First-principles data

r²SCAN predicts that polar o-Hf₀.₅Zr₀.₅O₂ with 3.12% of the cations replaced by Te (mechanically free, single SQS configuration Zr₁₆Hf₁₅TeO₆₄, uniform polarization flip, spacer layers turn polar and polar layers turn into spacers) (remark: the same calculation in r2SCAN+rVV10 missed its lab check; another path to the same state is lower; real films switch at far lower fields) has an intrinsic coercive field from the maximum slope of the switching path, forward of 13.0 MV/cm and an ideal coercive field from the steepest point of the switching energy profile, backward of 13.1 MV/cm.

ωB97M-V/SMD//B3LYP-D4 gives the third transition state in the aqueous cleavage of the Si-O bond of Si(OSiH3)2(CH3)-OSiH3 (a cluster model of a low-k organosilicate) by water (3 further explicit waters, in pure water, associative path; at this point: Si-O breaks and 3 H transfers) a bond order (Wiberg) of the Si–O linkage to the departing fragment of 0.47, a q_IAO(central Si) of 1.76 e and a q_IAO(leaving O) of -0.99 e.

B3LYP-D4/C-PCM with no outer waters predicts that [VO(C₃H₂O₄)(OH)(H₂O)₂](aq) (distorted octahedral, singlet, ligand bound by 2 carboxyl O; ligand, in any protonation state: malonate) has a highest harmonic frequency of 3840 cm⁻¹.

rev-vdW-DF2 predicts that solid Al(C9H18NO)(C7H13N)H2 (C9H18NO has SMILES CC1(C)CCCC(C)(C)N1[O-], C7H13N has SMILES C1CN2CCC1CC2) (molecular crystal, space group P21/m, 2 formula units per primitive cell) has a ⟨Al–O⟩ of 1.774 Å, a ⟨Al–N⟩ of 2.020 Å, a closest intermolecular H···H contact of 2.04 Å, a shortest C···H contact between neighbouring molecules of 2.73 Å and a closest intermolecular C···C contact of 3.44 Å.

r2SCAN+rVV10//rev-vdW-DF2 gives HCN* decomposition to CH* + N* on the N termination of ε-TaN(101̄1) (remark: the same calculation in rev-vdW-DF2 missed its lab check; the barrier may be too low, as DFT didn't follow the whole path) a barrier height from the adsorbed reactant to the transition state of 2.20 eV and an E_a,app (from the gas-phase reactant) of -1.45 eV.

r²SCAN predicts that an O atom (bonded to 3 Ga; 3.17 Å from the defect) at interstitial H (charge +1; as a hydroxyl; nearest metals In at 2.4 Å, Ga at 2.5 Å, Ga at 2.6 Å, Ga at 2.8 Å and Ga at 3.0 Å) in amorphous In-Ga-Zn oxide (In:Ga:Zn = 1:4:1) (remark: such values missed their lab check; a learned potential made the glass) has a nuclear quadrupole coupling constant C_Q of ¹⁷O of 5.88 MHz and a quadrupolar asymmetry of 0.27.

LC-ωPBE-D3(BJ)/SMD//B3LYP-D4 predicts that Si–Si scission by H2O(l) at SiH₂-Si in a Si(100) cluster model (edge site, H-terminated Si10 cage) (3 additional explicit water molecules, pure water, direct pathway without an adduct) (remark: this method missed its lab check) has a Gibbs free energy of the reactant complex relative to the separated reactants at 25 °C of 18.7 kJ/mol, an intermediate free energy referenced to the free reactants (bond broken, entering group bonded to the centre, 25 °C) of 120.8 kJ/mol, a TS2 free energy vs. free reactants (2 H transfers, 25 °C) of 117.2 kJ/mol and a ΔG of the product complex vs. separated reactants (25 °C) of -12.3 kJ/mol.

HSE06 on r2SCAN geometries gives InAs (F-43m) with Se replacing 3.7% of the As atoms (6.6×10²⁰ cm⁻³) (non-SOC calculation, ordered array of charge-neutral dopants, undoped r2SCAN+rVV10 cell parameters) (remark: this method missed its lab check; the sampled k-points may miss some valleys) an increase in the absorption threshold energy on adding the same number of electrons to the undoped host in jellium of 1.487 eV, a m*_e,opt of the undoped host at matched carrier density with jellium compensation of 0.231 m_0 and a bare plasma frequency ω_p of the dopant-free host with equally many electrons in jellium of 1.98 eV.

rev-vdW-DF2//r2SCAN+rVV10 predicts that HfCl4 adsorbed on α-cristobalite SiO2(101) with 4.9 NH2 per nm² (coverage 0.61 per nm², intact) (remark: not checked against measurements; the surface is metastable, as it has a lower form) has an energy of adsorption, negative when adsorption is favorable of -1.43 eV.

r2SCAN+rVV10 predicts that the reaction OH* + Hhfac → hfac* + H2O (Hhfac = hexafluoroacetylacetone (enol)) on a-HfO₂ (6.7 OH/nm²) (simulation cell cross-section 1.19 nm²) (remark: one patch of a glass that a learned potential made) has a d_TS(H–O) of the bond formed in the reaction of 0.98 Å, a d_TS(Hf–O) of the bond formed in the reaction of 3.04 Å, an O–H separation at the saddle point for the bond that breaks of 1.93 Å, a Hf–O separation at the saddle point for the bond that breaks of 2.16 Å and a minimum possible magnitude of the transition state's imaginary frequency of 66 cm⁻¹.

ωB97M-V//ωB97X-D3(BJ) gives the gas-phase dissociative electron attachment e⁻ + Cu(OH)2 → Cu(OH)⁻ + OH (remark: not checked against measurements; the double hybrid and the other functionals disagree) an E_th (thermochemical, 0 K) of 2.05 eV.

PBEsol predicts that wurtzite ZnO co-doped with Li (25% of cation sites) and Ga (25% of cation sites) (zero pressure, one Zn₂₄Li₁₂Ga₁₂O₄₈ SQS, single-domain state) (remark: not checked against measurements) has an e33 of 1.21 C/m2, an e31 of -0.52 C/m2, an e15 of -0.48 C/m2 and an e31,f piezoelectric coefficient of a substrate-clamped film of -1.05 C/m2.

PBEsol predicts that substitutional Ru on the Sc site (RuSc) in L12 scandium trialuminide [Pm3̄m] (remark: not checked against measurements) has a V_rel of -6.3 Å3, a (dE_f/dε_∥)_min over orientations, (001) biaxial strain, tension positive of 40 meV/%, an upper bound over defect orientations of the formation energy change per unit tensile biaxial strain in the (001) plane of 90 meV/%, a strain sensitivity of the defect formation energy under [100] uniaxial tensile stress, signed minimum over orientations of -4 meV/% and a rate of change of the formation energy with uniaxial-stress tensile strain along [100], highest value over orientations of 37 meV/%.

HSE06 predicts that substitutional Mg on the Hf site (MgHf) in hafnium zirconate [Pc] (ordered alloy, lowest-energy configuration for each charge state) (remark: not checked against measurements) has a lowest principal value of the elastic dipole tensor for q = -2, E_F = E_VBM (positive = expansive) of -1.2 eV, a middle principal elastic dipole moment at charge -2, Fermi level at VBM (sign convention: positive expands the crystal) of 4.9 eV and a largest eigenvalue of the defect force-dipole tensor at charge -2, with the Fermi level at the valence band edge (positive when the defect expands the lattice) of 6.4 eV.

a collision-limit estimate on CCSD(T)//PBE0-D3(BJ) gives the gas-phase reaction GeH2Br2 → GeH2Br + Br (remark: not checked against measurements) a log10 of the upper limit to the high-pressure-limit rate constant (s⁻¹) at 200 °C of -20.0, a log10 of the upper limit to the high-pressure-limit rate constant (s⁻¹) at 300 °C of -13.6 and a log10 of the upper limit to the high-pressure-limit rate constant (s⁻¹) at 400 °C of -9.0.

RPBE on r2SCAN+rVV10 geometries predicts that a lone Nb atom on free-standing graphene with a V3 trivacancy (remark: not checked against measurements; leaving the opening costs more) has a barrier to cross the sheet from its landing position of 0.02 eV.

HSE06 gives a gallium–nitrogen divacancy (VGa–VN) in wurtzite gallium mononitride (total spin moment of 1 μB in the -1 charge state and 0 μB in the -2 charge state) (remark: such energies were too low in their lab check) a vertical emission energy for radiative electron capture at charge state -1 of 0.75 eV, a vertical photoionisation energy for electron release from charge state -2 of 1.94 eV, a vertical emission energy for recombination of a valence band hole with the defect in charge state -2 of 1.27 eV and a vertical absorption energy for exciting a valence band electron to the defect at charge -1 of 2.46 eV.

PBE0-D3(BJ) predicts that the gas-phase reaction Sn(NMe2)2 → Sn(NMe2) + NMe2 has a Sn-N bond length to the leaving ligand in the reactant of 2.044 Å, a sum of Wiberg-Mayer bond orders to the leaving ligand of 0.98, a relaxed bond force constant k_relaxed for the bond that dissociates of 270 N/m, a sum of Bader atomic charges over the leaving ligand in the reactant of -0.54 e and an unrelaxed electronic dissociation energy of 253 kJ/mol.

LDA gives cubic rocksalt (B1) GaN with calcium and zirconium substituting 16.7% and 16.7% of the cations, respectively (0 GPa, Ga₃₂Ca₈Zr₈N₄₈ quasirandom supercell, single configuration) (remark: the same calculation in r2SCAN+rVV10 missed its lab check) an energy above the wurtzite phase of 342.0 meV per formula unit.

r²SCAN predicts that an O atom (bonded to 2 In and 1 Ga; 3.78 Å from the defect) at interstitial H (charge -1; as a hydroxyl; nearest metals In at 2.6 Å, In at 2.6 Å, In at 2.7 Å, Ga at 2.8 Å and Ga at 2.9 Å) in amorphous In-Ga-O with In:Ga = 3:1 (remark: not checked against measurements; a learned potential made the glass; it may ionize in a larger cell; metals trap two of the electrons, and in HSE06 such forms are almost never as stable as charge +1; without the cell's charged background, about 0.2 eV higher per unit of positive charge; with the core hole its sign may differ) has an initial-state O 1s core-level binding energy shift relative to the O average in the defect-free film of -0.23 eV and an O 1s BE shift (initial state only, same atom, defective minus pristine) of 0.17 eV.

r²SCAN predicts that Ta vacancy hopping in tantalum heminitride [P3̄1m] (native-atom diffusion, not impurity diffusion) (remark: not checked against measurements; activation energies built on it missed their lab check) has an activation energy for migration within the (001) plane of 3.66 eV and an upper bound on the 3D migration barrier of 4.35 eV.

transition-state theory on rev-vdW-DF2//r2SCAN+rVV10 gives (diisopropylamino)silane adsorbed on clean (110) facet of W (in-plane cell area 1.13 nm², pressure of the gas 10 Pa) (remark: this method missed its lab check on desorption) a log10 of the equilibrium fractional coverage by the intact molecule at 250 °C, ignoring reactions of 0.0.

harmonic transition-state theory on RPBE//rev-vdW-DF2 predicts that CHNH* dissociation to CH* and NH* on the mixed Ni/Si termination of NiSi(010) (b < a < c setting) has a log10(k_1/s⁻¹), forward step, T = 200 °C of -0.7, a log10(k_1/s⁻¹), forward step, T = 300 °C of 1.7, a log10(k_1/s⁻¹), forward step, T = 400 °C of 3.4 and a lg(k_rev/s⁻¹) at 300 °C, site-normalised, unit coverages of -3.9.

rev-vdW-DF2 predicts that scission of CHNH₂* into CHNH* and H* on Si-terminated MnP-type RhSi(011) (cell axes ordered b < a < c) (remark: the barrier may be too low, as DFT didn't follow the whole path) has a N–H distance in the transition state, breaking bond of 1.59 Å, an imaginary frequency of the transition state (magnitude, rigid slab) of 410 cm⁻¹, a net QTAIM charge on the adsorbate in the transition state of -0.47 e and a zero-point energy correction to the forward activation energy of -0.19 eV.